Simulation summary

According to r2SCAN+rVV10, Pb2 S6 Tl3 U1 [#12] has an effective electron mass in the a direction of 3.3 m_0 and an electron effective mass along b of 6.6 m_0.